compound & case & method & remark & result \\
\hline
free pair of neutral chlorine and hafnium atoms & lowest electronic state found, relative to the separated-atom limit & scalar-relativistic r²SCAN & not checked against measurements; lacks spin-orbit coupling, which matters here & potential energy of interaction with the atoms 1 Å apart 128.9 eV; potential energy of interaction with the atoms 1.1 Å apart 83.28 eV; potential energy of interaction with the atoms 1.2 Å apart 54.38 eV; potential energy of interaction with the atoms 1.3 Å apart 34.38 eV; potential energy of interaction with the atoms 1.4 Å apart 21.03 eV; potential energy of interaction with the atoms 1.5 Å apart 11.97 eV \\
free pair of neutral lithium and aluminum atoms & lowest electronic state found, relative to the separated-atom limit & scalar-relativistic ωB97M-V & not checked against measurements & potential energy of interaction with the atoms 0.6 Å apart 88.73 eV; potential energy of interaction with the atoms 0.7 Å apart 54.13 eV; potential energy of interaction with the atoms 0.8 Å apart 34.46 eV; potential energy of interaction with the atoms 0.9 Å apart 22.99 eV; potential energy of interaction with the atoms 1 Å apart 16.04 eV; potential energy of interaction with the atoms 1.1 Å apart 11.59 eV \\